Calculated properties

crystal; system; method; remark; result
amorphous WO3 with 4.1 × 10¹⁴ OH/cm² (model of W native oxide); reaction O-H* + MoCl5 → O-MoCl4* + HCl, simulation cell cross-section 1.46 nm²; optB88-vdW//r2SCAN+rVV10; "r2SCAN+rVV10 missed its lab check on barriers; a lower path may exist; one patch of a glass that a learned potential made"; "energy barrier with respect to the adsorbed state 1.07 eV; transition-state energy relative to the separated reactants -0.38 eV"
hydroxylated m-ZrO2(-111) surface (4.5 bridging OH/nm²); reaction O-H* + HfCpCl3 → O-Hf(C5H5)Cl2* + HCl (HfCpCl3 = trichloro(cyclopentadienyl)hafnium), simulation cell cross-section 1.33 nm²; HSE06-D3(BJ)//r2SCAN+rVV10; "r2SCAN+rVV10 missed its lab check on barriers; a higher saddle may lie on the way; an unconfirmed saddle; includes a rearrangement of the surface"; energy barrier with respect to the adsorbed state 1.63 eV
pristine Pt(111); "reaction Hf(NMe2)4 → C8H23HfN4* + H* (by C-H scission; Hf(NMe2)4 = tetrakis(dimethylamido)hafnium), simulation cell cross-section 1.07 nm²"; r2SCAN+rVV10; "this method missed its lab check on barriers; its electronic state is in doubt"; "energy barrier with respect to the adsorbed state 0.75 eV; transition-state energy relative to the separated reactants -3.52 eV"
dimerized Si(100)-(2×1) with one NH2 at the same end of every dimer in the row and one H at the opposite end; etch step (*Si)2(*SiH)Si(NH2) + HF(g) + H2O(g) → (*Si)(*SiH)SiF(NH2) + *SiH + H2O(g) (HF breaking the Si-Si back bond, with H2O as the proton's relay), supercell cross-section 1.18 nm²; rev-vdW-DF2//r2SCAN+rVV10; r2SCAN+rVV10 missed its lab check on barriers; "reaction barrier measured from the adsorbed initial state 1.86 eV; transition-state energy relative to the separated reactants 0.60 eV; reverse activation energy relative to the adsorbed products 1.57 eV"